First-principles data

We ran r²SCAN on Sc₄SbTe₄ in C2/m, #12 and found that its area-averaged γ of the equilibrium crystal shape (ECS) is 0.40 J/m², its area fraction of the dominant facet family in the Wulff shape is 51 %, its flatness of the Wulff construction is 1.28, its elongation of the Wulff polyhedron is 1.04, its equilibrium morphology sphericity is 0.84 and its formation energy of a 5 nm nanoparticle is -1.270 eV per atom.
When LaAgTe2 in P21/c (no spin) is calculated with r²SCAN+rVV10, the formation energy from the elements is -1.23 eV per atom.
We ran r²SCAN+rVV10 on the (331) ordered In₀.₂₅Ga₀.₇₅Sb surface in P4̄3m, #215 (remark: may be polar) and found that its surface formation energy is 0.76 J/m².
When ZrGe₂O₆ in Pbcn, #60 is calculated with r²SCAN, the area-averaged γ of the equilibrium crystal shape (ECS) is 1.32 J/m², the area fraction of the dominant facet family in the Wulff shape is 63 %, the flatness of the Wulff construction is 1.05, the elongation of the Wulff polyhedron is 1.02, the equilibrium morphology sphericity is 0.927 and the formation energy of a 5 nm nanoparticle is -2.333 eV per atom.
We ran r²SCAN on the (112) Sr₃Bi₄ surface in Cmcm, #63 and found that its surface formation energy is 0.40 J/m².
We ran r²SCAN on the (101) Hf₄C₂O surface in C2/m, #12 and found that its surface formation energy is 2.07 J/m².
We ran r²SCAN on CsHgScTe3 in Cmcm and found that its D_calc is 5.84 g/cm3, its E_compound − E_competing phases is 11 meV per atom and its energy of cohesion is 3.05 eV per atom.
We ran r²SCAN on the (10-10) surface of TmFe3Si2 in P6/mmm and found that its surface formation energy is 2.09 J/m².
We ran HSEsol on Cu12Nb4Te15S in R3m and found that its total magnetic moment per atom is 0.00 μB/atom.
We ran HSE06 on zincblende magnesium selenide in F4̄3m, #216 and found that its formation energy from the elements is -1.41 eV per atom. When MgSe (NaCl type (B1), Fm-3m) is measured, the formation enthalpy is -272 kJ/mol (298 K).
We ran HSE06 on Ti₈NbV₁₅O₅₆ in R3, #146 and found that its calculated E_g^SOC is 3.46 eV.
When SnSi53 in F-43m is calculated with HSE06, the total magnetic moment per atom is 0.00 μB/atom.